DFT results

| Crystal | System | Theory | Remark | Result |
|---|---|---|---|---|
| hydroxylated m-HfO2(-111) with 2.3 terminal and 2.3 bridging OH groups per nm² | band of the Hf-Cl stretch of Cl bonded to Hf (mixed with the skeletal bend at Hf bonded to two Cl and three O; 2 modes per cell) at the reacting site before the step (O)2HfCl2* + H2O → (O)2HfCl(OH)* + HCl (earlier: HfCl4 binds at O-H and loses Cl as HCl, then the grafted group loses Cl as HCl to another O-H), in-plane cell area of 1.3 nm² | rev-vdW-DF2 | - | mean length of the bonds involved in the stretch 2.352 Å |
| α-cristobalite SiO2(101) slab bearing 4.9 single silanols (≡Si-OH) per square nanometer of surface | band of the symmetric C-H stretch of CH3 bonded to N (6 modes per cell) at the reacting site after the step Mg-O-H* + Hf(NMe2)4 → Mg-O-Hf(NMe2)3* + HNMe2 (earlier: MgCp2 binds at O-H and loses Cp as CpH, then H2O replaces the grafted group's Cp with OH, releasing CpH), in-plane cell area of 1.6 nm² | rev-vdW-DF2 | the product may have lower forms | mean length of the bonds involved in the stretch 1.109 Å |
| uncovered (111) face of iridium | band of the symmetric Pt-C stretch of CH3 bonded to Pt (one mode per cell) at the reacting site after the step Pt(MeCp)Me3 → C9H15Pt* + H* (Pt(MeCp)Me3 dissociates at a C-H bond of the ring's methyl), in-plane cell area of 1.0 nm² | r2SCAN+rVV10 | the product may have lower forms | mean length of the bonds involved in the stretch 2.043 Å; Cartesian interatomic force constant along the bond 10.9 eV/Å² |
| H–Si(100)(2×1) with one Si–H bond per dimer atom | band of the symmetric Al-C stretch of CH3 bonded to Al (one mode per cell) at the reacting site after the step Si-H* + AlMe3 → Si-AlMe2* + CH4, in-plane cell area of 1.2 nm² | rev-vdW-DF2 | the product may have lower forms | mean length of the bonds involved in the stretch 1.964 Å |
| a-InGaZnO4 (6.9 OH/nm²) | band of the O-H stretch of weakly hydrogen-bonded OH bonded to two Zn (the higher in wavenumber of 2 such; one mode per cell) at the reacting site before the step O-MoO2Cl* + H2O → O-MoO2(OH)* + HCl (earlier: MoO2Cl2 binds at O-H and loses Cl as HCl), in-plane cell area of 1.2 nm² | PBEsol | one small patch, and a learned potential made the glass | mean length of the bonds involved in the stretch 0.977 Å |
| H–Ge(100)(2×1) with one Ge–H bond per dimer atom | band of the antisymmetric Hf-N stretch of N bonded to two C and Hf (mixed with the N-C stretch of CH2 bonded to C and N; one mode per cell) at the reacting site after the step Ge-H* + Hf(NEtMe)4 → Ge-Hf(NEtMe)3* + HNEtMe, in-plane cell area of 1.3 nm² | PBEsol | the product may have lower forms | mean length of the bonds involved in the stretch 2.004 Å |
| uncovered (110) face of molybdenum | band of the symmetric Mo-N stretch of NH bonded to C and two Mo (mixed with the skeletal bend at C bonded to two C, Mo and N; one mode per cell) at the reacting site after the step aniline → NHPh* + H* (aniline dissociates at a bond to H), in-plane cell area of 1.1 nm² | r2SCAN+rVV10 | the product may have lower forms | mean length of the bonds involved in the stretch 2.234 Å; Cartesian interatomic force constant along the bond 5.7 eV/Å²; relative contribution of the named vibration to the band 52 % |
| hydroxylated hexagonal La2O3(0001), with 10.0 OH per nm² | band of the O-H stretch of weakly hydrogen-bonded OH bonded to three La (the higher in wavenumber of 2 such; 2 modes per cell) at the reacting site before the step O-H* + HfCl4 → O-HfCl3* + HCl, 1.2 nm² cell | rev-vdW-DF2 | one of several forms of this termination | mean length of the bonds involved in the stretch 0.973 Å |
| uncovered (111) face of platinum | band of the antisymmetric Mo-Cl stretch of Cl bonded to Mo (one mode per cell) at the reacting site after the step MoO2Cl2 → MoOCl2* + O*, in-plane cell area of 1.1 nm² | rev-vdW-DF2 | the product may have lower forms | mean length of the bonds involved in the stretch 2.280 Å |
| zincblende ZnS(110) surface with one H2S adsorbed per surface Zn atom and 1/3 of the molecules dissociated to SH + H | band of the S-H stretch of weakly hydrogen-bonded SH2 bonded to Zn (the 3rd highest in wavenumber of 3 such; 2 modes per cell) at the reacting site before the step S-H* + SiMe3(NMe2) → S-SiMe3* + HNMe2, in-plane cell area of 1.2 nm² | rev-vdW-DF2 | - | mean length of the bonds involved in the stretch 1.384 Å |
| uncovered (110) face of tantalum | band of the C-C stretch of CH bonded to two C and Ru (the lower in wavenumber of 2 such; one mode per cell) at the reacting site after the step RuCp2 → Ru(C5H5)* + C5H5*, in-plane cell area of 1.2 nm² | r2SCAN+rVV10 | the product may have lower forms | mean length of the bonds involved in the stretch 1.423 Å; Cartesian interatomic force constant along the bond 27.8 eV/Å² |
| bare GaN(10-10) surface | band of the antisymmetric Ga-N stretch of N bonded to three Ga and Hf (mixed with the symmetric Hf-N stretch of N bonded to three Ga and Hf; the highest in wavenumber of 3 such; one mode per cell) at the reacting site after the step HfCl4 → HfCl3* + Cl*, in-plane cell area of 1.0 nm² | PBEsol | the product may have lower forms | mean length of the bonds involved in the stretch 1.995 Å |
| diamond(100)-(2×1), with one H on each dimer atom | band of the C-H stretch of CH bonded to three C (16 modes per cell), 1.0 nm² cell | r2SCAN+rVV10 | - | mean length of the bonds involved in the stretch 1.097 Å; Cartesian interatomic force constant along the bond 28.9 eV/Å² |
| amorphous Si3N4 slab bearing 4.3 NH2 and 4.3 NH per square nanometer of surface | band of the antisymmetric N-H stretch of NH2 bonded to Si (the lower in wavenumber of 2 such; one mode per cell) at the reacting site before the step N-H* + Hf(NMe2)4 → N-Hf(NMe2)3* + HNMe2, in-plane cell area of 1.2 nm² | PBEsol | one small patch, and a learned potential made the glass | mean length of the bonds involved in the stretch 1.023 Å |
| hydrogen-covered (100) face of Si0.5Ge0.5 (2×1 phase, one H bound to each dimer atom) | band of the Si-H stretch of SiH bonded to three Ge (one mode per cell) at the reacting site before the step Si-H* + Hf(NEtMe)4 → Si-Hf(NEtMe)3* + HNEtMe, in-plane cell area of 1.2 nm² | PBEsol | one random arrangement of the alloy | mean length of the bonds involved in the stretch 1.506 Å |
| uncovered (0001) face of ruthenium | band of the symmetric W-F stretch of F bonded to Ru and W (one mode per cell) at the reacting site before the step WF4* → WF3* + F* (earlier: WF6 dissociates at its bond to F, then the fragment gives F to the face), in-plane cell area of 1.0 nm² | r2SCAN+rVV10 | - | mean length of the bonds involved in the stretch 1.938 Å; Cartesian interatomic force constant along the bond 15.7 eV/Å² |
| uncovered (111) face of rhodium | band of the antisymmetric Rh-O stretch of O bonded to C and three Rh (mixed with the skeletal bend at Rh bonded to O and 9 Rh; 2 modes per cell) at the reacting site before the step OMe* → O* + CH3* (earlier: OMe is adsorbed alone), in-plane cell area of 1.0 nm² | rev-vdW-DF2 | - | mean length of the bonds involved in the stretch 2.134 Å |
| saturated AlN(10-10) with one Al–NH2 bond per topmost Al and one N–H bond per topmost N | band of the antisymmetric Al-N stretch of NH bonded to three Al (one mode per cell) at the reacting site after the step N-H* + HfCl4 → N-HfCl3* + HCl, in-plane cell area of 0.9 nm² | PBEsol | the product may have lower forms | mean length of the bonds involved in the stretch 1.883 Å |
| 4H-SiC(0001) surface with each topmost Si atom terminated by one OH group | band of the Si-O stretch of OH bonded to Si (the lower in wavenumber of 2 such; 10 modes per cell) at the reacting site before the step O-H* + HfCl4 → O-HfCl3* + HCl, in-plane cell area of 1.0 nm² | PBEsol | an idealized termination | mean length of the bonds involved in the stretch 1.665 Å |
| bare TiN(100) surface | band of the N-Si stretch of Si bonded to three C and N (mixed with the Ti-N stretch of N bonded to Si and five Ti; motion of the slab's own bonds; one mode per cell) at the reacting site after the step SiMe3Cl → SiMe3* + Cl*, in-plane cell area of 1.2 nm² | PBEsol | the product may have lower forms | mean length of the bonds involved in the stretch 1.774 Å |